Simulation summary

Calculations on a neutral B_i center in BCrO4 (space group I-4) (30 atoms per supercell) with hybrid DFT (HSE06) (remark: doubtful) yield a computed widest gap in the density of states around E_F of 1.320 eV.
Calculations on a neutral Ga vacancy (site 3 of 3) in InGa3Al3Sb7 (space group Imm2) (28-atom cell, from the pure elements) with DFT-PBEsol yield a formation enthalpy of 2.38 eV.
In experiments on undoped BaTiO3 (tetragonal, P4mm), the band gap is 3.26 eV (298 K). With DFT-PBEsol, we obtain for Cd substituting for Ti in BaTiO3 (space group Amm2) (8.33% Cd) (remark: doubtful: the moment doesn't fit the electron count, so bands are partly filled on this k-mesh) a computed widest gap in the density of states around E_F of 2.433 eV and a computed gap between the highest occupied and lowest unoccupied levels of 0.000 eV.
Calculations on a neutral V_Sb center (site 7 of 7) in Al6GaSb7 (space group R3m) (42 atoms per supercell) with hybrid DFT (HSE06) (remark: doubtful) yield a net μ_spin per cell of 0.500 Bohr magnetons and a largest local spin magnetic moment μ_spin of 0.076 Bohr magnetons.
Calculations on Au3Mg8Sn2 (space group Cmmm) with DFT-PBEsol yield a formation enthalpy of -0.35 eV atom⁻¹.
Calculations on Al3BiGaP3 (space group R3m) with hybrid DFT (HSE06) yield a c44 of 39.21 GPa, a Poisson's ratio (Hill) of 0.256, a polycrystalline longitudinal sound velocity of 5.699 km/s, an isotropic aggregate V_S of 3.263 km/s and a θ_D from the mean sound velocity of 379.9 K.
With DFT-PBEsol, we obtain for Mg2AlGa3S4Se4 (space group P1) an ε(0) of 8.8.
Calculations on a neutral Bi_Te center (next to 2 Bi and 1 Sb) in a sheet of ordered BiSbS1.5Te1.5 (20 atoms per supercell) with LAK (remark: doubtful: the moment doesn't fit the electron count, so bands are partly filled on this k-mesh) yield a net μ_spin per cell of 0.778 Bohr magnetons and a largest local spin magnetic moment μ_spin of 0.123 Bohr magnetons.